Computed values

Q: What does r2SCAN+rVV10 give for isolated Ni atom on substrate-free 1H-WSe2 single layer with a through-thickness Se divacancy, one Se atom missing from each face at the same lateral site (at the saddle point for penetration through the sheet)?
A: The vertical distance from the sheet midplane is 0.82 Å, the atoms-in-molecules (AIM) charge on Ni is -0.56 e, the Hirshfeld magnetic moment of Ni is 0.00 μ_B, the net spin moment is 0 μ_B, the shortest Ni–W interatomic distance is 2.25 Å and the sheet distortion energy (E_dist) is 2.83 eV.

Task: estimate the r2SCAN+rVV10 result for one Mn atom on free-standing graphene with a single C vacancy, at 2% biaxial tension (where it lands) (remark: this method missed its lab check).
Answer: vertical distance from the sheet midplane 1.01 Å

Q: What does r2SCAN+rVV10 give for one rhenium atom on an unsupported, defect-free monolayer of 1T-SnS2 (at the lowest-energy site)?
A: The vertical distance from the sheet midplane is 0.08 Å, the atoms-in-molecules (AIM) charge on Re is 1.23 e, the Hirshfeld magnetic moment of Re is 0.73 μ_B, the net spin moment is 1 μ_B and the shortest Re–S interatomic distance is 2.34 Å.

Q: What does r2SCAN+rVV10 give for one Zr atom on free-standing monolayer 1H-MoS2 with two S vacancies, one in each face and as close as they can be (at the transition state for passing through)?
A: The vertical distance from the sheet midplane is 0.00 Å, the atoms-in-molecules (AIM) charge on Zr is 1.31 e, the Hirshfeld magnetic moment of Zr is 0.00 μ_B, the net spin moment is 0 μ_B, the shortest Zr–Mo interatomic distance is 2.41 Å and the shortest Zr–S interatomic distance is 2.72 Å.